Crystal; Case; Functional; Remark; Result
OH⁻-induced splitting of In(OH)₂(H₂O)-NHIn(OH)₂(H₂O) (InN model cluster) at its In–N bond under aqueous conditions; extra explicit H2O: 3, etchant: 1 mol/L, reaction type: hydrolysis; PBE0-D3(BJ)/SMD//B3LYP-D4; "this method missed its lab check; includes the metal's uptake of water; the metal may hold too few waters; forms with a further bridge, which can be much lower, were left out"; "complexation free energy at 25 °C (reactant complex minus separated reactants) -39.5 kJ mol⁻¹; activation free energy ΔG‡ for breaking the In-N bond at 25 °C (referenced to infinitely separated reactants) 10.5 kJ mol⁻¹; free energy of the product complex with respect to the isolated reactants at 25 °C -42.0 kJ mol⁻¹"
HF-mediated Si–N bond cleavage in the Si(NHSiH₃)₂F-NHSiH₃ cluster model of SiN_x in water; plus 3 explicit H2O, etchant conc. 1 M, proceeding associatively; LC-ωPBE-D3(BJ)/SMD//B3LYP-D4; this method missed its lab check; "complexation free energy at 25 °C (reactant complex minus separated reactants) 32.8 kJ mol⁻¹; G(TS1) − ΣG(isolated reactants) at 25 °C (Si–F bond formation and 2 H transfers) 52.4 kJ mol⁻¹; Gibbs free energy of the first intermediate (adduct) relative to the separated reactants at 25 °C 35.8 kJ mol⁻¹; ΔG of the second intermediate vs. separated reactants (adduct, 25 °C) -5.1 kJ mol⁻¹; ΔG‡ for Si-N bond cleavage via TS3 measured from the separated reactants at 25 °C 12.7 kJ mol⁻¹; free energy of the product complex with respect to the isolated reactants at 25 °C -17.6 kJ mol⁻¹"
the aqueous cleavage of the Si-O bond of Si(OH)3-OSi(OH)3 (a cluster model of SiO2) by HF2⁻; 4 further explicit waters, etchant at 1 mol/L, associative path; ωB97M-V/SMD//B3LYP-D4; this method missed its lab check; "complexation free energy at 25 °C (reactant complex minus separated reactants) -8.8 kJ mol⁻¹; relative Gibbs energy of TS1 (Si-F formation, 25 °C, separated reactants taken as zero) 34.0 kJ mol⁻¹; ΔG(INT) vs. separated reactants (adduct, 25 °C) 12.0 kJ mol⁻¹; free energy of the second transition state (Si–O bond breaking and hydrogen transfer) with respect to the isolated reactants at 25 °C 26.7 kJ mol⁻¹; free energy of the product complex with respect to the isolated reactants at 25 °C -8.0 kJ mol⁻¹"
aqueous-phase scission of the Si-O linkage by HF in the Si(OSiH₃)(CH₃)₂-OSiH₃ cluster representing a low-κ SiCOH dielectric; plus 3 explicit H2O, etchant conc. 1 M, proceeding associatively; LC-ωPBE-D3(BJ)/SMD//B3LYP-D4; this method missed its lab check; "complexation free energy at 25 °C (reactant complex minus separated reactants) 27.5 kJ mol⁻¹; G(TS1) − ΣG(isolated reactants) at 25 °C (Si–F bond formation and 2 H transfers) 90.5 kJ mol⁻¹; ΔG(INT) vs. separated reactants (adduct, 25 °C) 84.4 kJ mol⁻¹; Gibbs free energy of TS2 (Si–O bond cleavage with 2 H transfers) relative to the separated reactants at 25 °C 90.1 kJ mol⁻¹; free energy of the product complex with respect to the isolated reactants at 25 °C 26.7 kJ mol⁻¹"
Si-O bond cleavage in Si(OH)₃-OH by H₂SO₄ in aqueous solution; explicit solvation by 3 extra waters, 1 molar etchant in preassociated form, associative channel; ωB97M-V/C-PCM//B3LYP-D4; this method missed its lab check; "complexation free energy at 25 °C (reactant complex minus separated reactants) 8.0 kJ mol⁻¹; G(TS1) − ΣG(isolated reactants) at 25 °C (Si–O bond formation and 2 H transfers) 39.7 kJ mol⁻¹; Gibbs free energy of the first intermediate (adduct) relative to the separated reactants at 25 °C 43.8 kJ mol⁻¹; ΔG of the second intermediate vs. separated reactants (adduct, 25 °C) 45.6 kJ mol⁻¹; G(TS2) − G(separated reactants) for the Si–O bond-breaking step at 25 °C 41.7 kJ mol⁻¹; free energy of the product complex with respect to the isolated reactants at 25 °C 15.6 kJ mol⁻¹"
OH⁻-induced splitting of GeH₂(OH)-TeGeH₃ (GeTe model cluster) at its Ge–Te bond under aqueous conditions; adduct-free direct pathway, 1 M etchant, 3 added explicit waters; PBE0-D3(BJ)/SMD//B3LYP-D4; this method missed its lab check; "complexation free energy at 25 °C (reactant complex minus separated reactants) 5.4 kJ mol⁻¹; transition-state free energy relative to infinitely separated reactants at 25 °C (Ge–O bond forms as Ge–Te bond breaks) 47.8 kJ mol⁻¹; free energy of the product complex with respect to the isolated reactants at 25 °C -21.9 kJ mol⁻¹"
attack of aqueous HF on Ge(SiH₃)₂F–H (molecular model of SiGe) with Ge–H bond rupture; plus 3 explicit H2O, etchant conc. 1 M, proceeding associatively; ωB97M-V/C-PCM//B3LYP-D4; this method missed its lab check; "complexation free energy at 25 °C (reactant complex minus separated reactants) 25.6 kJ mol⁻¹; ΔG(INT) vs. separated reactants (adduct, 25 °C) 52.6 kJ mol⁻¹; ΔG‡ of TS2 (Ge–H scission with H transfer, 25 °C) measured from the separated reactants 129.7 kJ mol⁻¹; free energy of the product complex with respect to the isolated reactants at 25 °C -3.8 kJ mol⁻¹"
Si nitride Si-N bond cleavage by F⁻ (Si(OH)₃-NH₂ cluster, water as solvent); plus 3 explicit H2O, etchant conc. 1 M, proceeding associatively; DLPNO-CCSD(T)/CBS//B3LYP-D4 plus ωB97M-V/SMD solvation; this method missed its lab check; "complexation free energy at 25 °C (reactant complex minus separated reactants) 21.1 kJ mol⁻¹; relative Gibbs energy of TS1 (Si-F formation, 25 °C, separated reactants taken as zero) 41.2 kJ mol⁻¹; Gibbs free energy of the first intermediate (adduct) relative to the separated reactants at 25 °C 31.0 kJ mol⁻¹; G_rel of the 2nd TS (H transfer, 25 °C, reference: reactants at infinite separation) 46.9 kJ mol⁻¹; ΔG of the second intermediate vs. separated reactants (adduct, 25 °C) 28.3 kJ mol⁻¹; G(TS3, H transfer) − G(isolated reactants) at 25 °C 32.9 kJ mol⁻¹"